Q: What does r2SCAN-D4//ωB97X-D3(BJ) give for the gas-phase ion-pair dissociation e⁻ + CF3OO → CF3O⁻ + O⁺ + e⁻ (parent molecule: trifluoromethylperoxyl radical) (remark: not checked against measurements)?
A: The thermodynamic threshold energy at 0 K is 12.02 eV.

Q: What does PBE0-D3(BJ)//ωB97X-D3(BJ) give for the gas-phase dissociative ionization e⁻ + AlH2(NiPr2) → AlH(NiPr2)⁺ + H + 2 e⁻ (remark: not checked against measurements)?
A: The thermodynamic threshold energy at 0 K is 9.29 eV.

Task: estimate the r2SCAN-D4//ωB97X-D3(BJ) result for the gas-phase ion-pair formation e⁻ + AlCl2(Me-amd) → AlCl(Me-amd)⁺ + Cl⁻ + e⁻ (Me-amd: N,N'-dimethylacetamidinato) (remark: not checked against measurements).
Answer: thermodynamic threshold energy at 0 K 7.34 eV

Task: estimate the B2GP-PLYP-D3(BJ)//ωB97X-D3(BJ) result for the gas-phase dissociative electron attachment e⁻ + BMe2Et → BMeEt⁻ + CH3 (remark: not checked against measurements).
Answer: thermodynamic threshold energy at 0 K 4.23 eV

Q: What does PBE0-D3(BJ)//ωB97X-D3(BJ) give for the gas-phase dissociative ionization e⁻ + SiF(NMe2)3 → Si(NMe2)3⁺ + F + 2 e⁻ (remark: not checked against measurements)?
A: The thermodynamic threshold energy at 0 K is 11.73 eV.

Task: estimate the B2GP-PLYP-D3(BJ)//ωB97X-D3(BJ) result for the gas-phase dissociative electron attachment e⁻ + SeH(OiPr) → Se(OiPr) + H⁻ (remark: not checked against measurements).
Answer: thermodynamic threshold energy at 0 K 2.31 eV

Q: What does CCSD(T)//ωB97X-D3(BJ) give for O⁻ formation from gaseous PO2 by electron-induced ion-pair dissociation, leaving PO⁺ (remark: not checked against measurements)?
A: The thermodynamic threshold energy at 0 K is 12.06 eV.

Q: What does PBE0-D3(BJ)//ωB97X-D3(BJ) give for the process e⁻ + GeH(NH2)2 → GeH(NH2) + NH2⁻ (dissociative attachment, gas phase) (remark: not checked against measurements)?
A: The thermodynamic threshold energy at 0 K is 1.35 eV.

Q: What does B2GP-PLYP-D3(BJ)//ωB97X-D3(BJ) give for the gas-phase dissociative ionization e⁻ + GaMe(PH3) → Ga(PH3)⁺ + CH3 + 2 e⁻ (remark: not checked against measurements)?
A: The thermodynamic threshold energy at 0 K is 7.82 eV.

Task: estimate the ωB97M-V//ωB97X-D3(BJ) result for the O⁺ + Te + 2e⁻ channel in the electron ionization of gas-phase TeO (remark: not checked against measurements).
Answer: thermodynamic threshold energy at 0 K 17.35 eV

Task: estimate the B2GP-PLYP-D3(BJ)//ωB97X-D3(BJ) result for the gas-phase ion-pair formation e⁻ + NbO2(OH) → NbO2⁺ + OH⁻ + e⁻ (remark: not checked against measurements).
Answer: thermodynamic threshold energy at 0 K 10.88 eV

Q: What does r2SCAN-D4//ωB97X-D3(BJ) give for the gas-phase dissociative ionization e⁻ + In(NMe2) → In⁺ + NMe2 + 2 e⁻ (remark: not checked against measurements)?
A: The thermodynamic threshold energy at 0 K is 8.24 eV.

Task: estimate the PBE0-D3(BJ)//ωB97X-D3(BJ) result for the gas-phase dissociative ionization e⁻ + ZnMe2(NCMe) → ZnMe(NCMe) + CH3⁺ + 2 e⁻ (NCMe: acetonitrile) (remark: not checked against measurements).
Answer: thermodynamic threshold energy at 0 K 12.90 eV

Task: estimate the B2GP-PLYP-D3(BJ)//ωB97X-D3(BJ) result for the gas-phase dissociative electron attachment e⁻ + Zr(NH2)(NMe2) → Zr(NH2)⁻ + NMe2 (remark: not checked against measurements; a ground state's spin is unsure; spin-contaminated).
Answer: thermodynamic threshold energy at 0 K 3.47 eV

Q: What does ωB97M-V//ωB97X-D3(BJ) give for Cl⁻ formation from gaseous TaCl2 by electron-induced ion-pair dissociation, leaving TaCl⁺ (remark: not checked against measurements; a ground state's spin is unsure)?
A: The thermodynamic threshold energy at 0 K is 8.94 eV.

Task: estimate the PBE0-D3(BJ)//ωB97X-D3(BJ) result for the reaction RuCl2(g) + e⁻ → RuCl⁺(g) + Cl(g) + 2e⁻ (remark: not checked against measurements).
Answer: thermodynamic threshold energy at 0 K 12.15 eV

Task: estimate the ωB97M-V//ωB97X-D3(BJ) result for the reaction TiClI(g) + e⁻ → TiCl⁺(g) + I(g) + 2e⁻ (remark: not checked against measurements).
Answer: thermodynamic threshold energy at 0 K 10.43 eV

Q: What does PBE0-D3(BJ)//ωB97X-D3(BJ) give for the gas-phase ion-pair formation e⁻ + NiBr2 → NiBr⁺ + Br⁻ + e⁻ (remark: not checked against measurements; a ground state's spin is unsure)?
A: The thermodynamic threshold energy at 0 K is 8.85 eV.

Task: estimate the PBE0-D3(BJ)//ωB97X-D3(BJ) result for the gas-phase dissociative ionization e⁻ + TiF4(NHMe2) → TiF3(NHMe2) + F⁺ + 2 e⁻ (remark: not checked against measurements).
Answer: thermodynamic threshold energy at 0 K 22.75 eV

Q: What does r2SCAN-D4//ωB97X-D3(BJ) give for the process e⁻ + Ir(NH2)2 → Ir(NH2) + NH2⁻ (dissociative attachment, gas phase) (remark: not checked against measurements)?
A: The thermodynamic threshold energy at 0 K is 3.14 eV.

Task: estimate the CCSD(T)//ωB97X-D3(BJ) result for the gas-phase ion-pair formation e⁻ + CFCl2Br → CFCl2⁺ + Br⁻ + e⁻ (remark: not checked against measurements).
Answer: thermodynamic threshold energy at 0 K 7.46 eV

Task: estimate the PBE0-D3(BJ)//ωB97X-D3(BJ) result for Cl⁻ formation from gaseous BClI2 by electron-induced ion-pair dissociation, leaving BI2⁺ (remark: not checked against measurements).
Answer: thermodynamic threshold energy at 0 K 8.26 eV

Q: What does ωB97M-V//ωB97X-D3(BJ) give for the gas-phase dissociative electron attachment e⁻ + ReBr → Re + Br⁻ (remark: not checked against measurements; a ground state's spin is unsure)?
A: The thermodynamic threshold energy at 0 K is -0.91 eV.

Q: What does B2GP-PLYP-D3(BJ)//ωB97X-D3(BJ) give for the gas-phase dissociative ionization e⁻ + SiEtCl3 → SiEtCl2⁺ + Cl + 2 e⁻ (remark: not checked against measurements)?
A: The thermodynamic threshold energy at 0 K is 11.85 eV.

Task: estimate the CCSD(T)//ωB97X-D3(BJ) result for the gas-phase dissociative electron attachment e⁻ + RuF2(CO)2 → RuF(CO)2 + F⁻ (remark: not checked against measurements; a ground state's spin is unsure).
Answer: thermodynamic threshold energy at 0 K -0.04 eV

Task: estimate the B2GP-PLYP-D3(BJ)//ωB97X-D3(BJ) result for the gas-phase dissociative electron attachment e⁻ + YCp → Y + Cp⁻ (remark: not checked against measurements; a ground state's spin is unsure; an atom's spin-orbit lowering may be too small).
Answer: thermodynamic threshold energy at 0 K 2.39 eV

Q: What does CCSD(T)//ωB97X-D3(BJ) give for the gas-phase dissociative ionization e⁻ + LuMe → Lu⁺ + CH3 + 2 e⁻ (remark: not checked against measurements)?
A: The thermodynamic threshold energy at 0 K is 8.36 eV.

Q: What does B2GP-PLYP-D3(BJ)//ωB97X-D3(BJ) give for the gas-phase ion-pair formation e⁻ + HfMeCl2 → HfMeCl⁺ + Cl⁻ + e⁻ (remark: not checked against measurements)?
A: The thermodynamic threshold energy at 0 K is 8.65 eV.

Q: What does ωB97M-V//ωB97X-D3(BJ) give for the gas-phase dissociative electron attachment e⁻ + InMe(NMe3) → In(NMe3)⁻ + CH3 (remark: not checked against measurements)?
A: The thermodynamic threshold energy at 0 K is 2.37 eV.

Task: estimate the B2GP-PLYP-D3(BJ)//ωB97X-D3(BJ) result for the process e⁻ + HfCl3(NSi2H6) → HfCl3 + NSi2H6⁻ (dissociative attachment, gas phase) (remark: not checked against measurements).
Answer: thermodynamic threshold energy at 0 K 2.29 eV

Q: What does PBE0-D3(BJ)//ωB97X-D3(BJ) give for the gas-phase ion-pair formation e⁻ + Mg(NH2)(NEtMe) → Mg(NH2)⁻ + NEtMe⁺ (rearranged) + e⁻ (remark: not checked against measurements)?
A: The thermodynamic threshold energy at 0 K is 7.04 eV.

Q: What does r2SCAN-D4//ωB97X-D3(BJ) give for the gas-phase dissociative ionization e⁻ + BMe2(OSiMe3) → BMe2 + OSiMe3⁺ (rearranged) + 2 e⁻ (remark: not checked against measurements)?
A: The thermodynamic threshold energy at 0 K is 12.21 eV.